Calculated properties

Calculations on the (001) surface of Ti5N4 (I4/mmm) with DFT-r2SCAN yield an adsorption energy of whole H2 in r2SCAN of -0.11 eV. With DFT-r2SCAN, we obtain for the (100) surface of ThNiSi3 (I4mm) an adsorption energy of whole H2 in r2SCAN of -0.16 eV. Calculations on an Ag2Pd3S(211) slab (P4_132) with DFT-r2SCAN yield an adsorption energy of whole H2 in r2SCAN of -0.66 eV. With DFT-r2SCAN, we obtain for a Ni6Si2B(11-21) slab (P-62m) an adsorption energy of whole H2 in r2SCAN of -0.65 eV. With DFT-r2SCAN, we obtain for a spinel Rh2CuS4(100) slab (Fd-3m) an adsorption energy of whole H2 in r2SCAN of -0.25 eV. Calculations on the (121) surface of Nd3Cu4Ge4 (Immm) with DFT-r2SCAN yield an adsorption energy of whole H2 in r2SCAN of -0.16 eV.